Simulation summary

r²SCAN gives KBiO2 (space group C2/c, no. 15) a pressure dependence of the mean index of refraction d⟨n⟩/dP of 31.05 10⁻³ per GPa, a highest photoelastic stress coefficient of 39.84 per TPa, a largest longitudinal-mode acousto-optic figure of merit of 65.88 10⁻¹⁵ s³/kg and a max. Brillouin FOM (n⁷p²/ρv) of 645.9 10⁻⁹ m² s/kg.
HSE predicts that LiTaIrAl (space group F-43m, no. 216) has a calculated E_gap of 1.06 eV.
derived from AMSET without the carriers' screening of phonons (r2SCAN's bands fitted to HSE06's, with spin-orbit coupling), and from the phonons' Boltzmann equation (r2SCAN+rVV10) gives PbHfSe3 (space group Pnma) (temperature: 300) a ZT_max (n-type, T = 600 K, κph scaled from 300 K) of 0.87.
r2SCAN+U predicts that W7O18(PO4)2 (space group P321, no. 150) has a ρ of 5.53 g/cm^3 and an E_hull (compound itself excluded from the hull) of 54 meV/atom.
r²SCAN predicts that Al2B3 (space group P-31m, no. 162) has a calculated E_gap of 0.00 eV.
r²SCAN gives a (01-12)-oriented ZnHfO3 surface (space group R-3c, no. 167) a surface formation energy of 1.33 J m⁻².
r²SCAN gives ScTi3N4 (space group Pm-3m, no. 221) (spin-orbit: if heavy) a phonon-limited resistivity at 300 K along the most conductive direction (r2SCAN, with any spin-orbit correction) of 18.77 micro-ohm cm, a resistivity along the most resistive direction divided by that along the least resistive (r²SCAN, any spin-orbit correction included) of 1.00, a phonon contribution to the resistivity at 77 K from Ziman's formula with the r2SCAN functional and any spin-orbit coupling (SOC) correction of 1.52 micro-ohm cm, a phonon-limited TCR at 300 K (r2SCAN, including any SOC correction) of 0.433 % per K, a Drude momentum relaxation time of electrons at 300 K in r2SCAN, with any spin-orbit coupling correction included of 5.6 fs and a r2SCAN plasma energy including any spin-orbit correction of 6.79 eV.
HSEsol predicts that LiBiS2 (space group Fd-3m) has a clamped-ion dielectric permittivity ε(∞) of 8.70, a lowest zone-center optical phonon frequency of 41 cm^-1, a max. Gamma-point phonon frequency (incl. LO/TO splitting) of 318 cm^-1 and an average polar-mode frequency ⟨ω⟩ of 72 cm^-1.
r2SCAN, from the optical spectrum gives Na5Ge3 (space group P6_3/mcm, no. 193) a free-carrier plasma frequency ωp of 3.17 eV.
r2SCANh gives ZnBe(CN2)2 (space group I-42d, no. 122) (remark: without LO-TO splitting) a maximum zone-center phonon frequency (no LO-TO splitting) of 2315 cm^-1.
r²SCAN predicts that Y3MgAs3Te (space group I-43m, no. 217) has a cell volume per atom of 25.2 Å^3/atom.
Boltzmann equation in r2SCAN+U gives Ni2FeF6 (space group Pbcn, no. 60) (remark: without scattering by spins) a κL,max/κL,min at 300 K from the r²SCAN+U phonon BTE of 1.33, a lowest directional κL at 300 K (r2SCAN+U, phonon BTE) of 4.17 W/m·K and an average lattice thermal conductivity at 300 K (r2SCAN+U) of 5.10 W/m·K.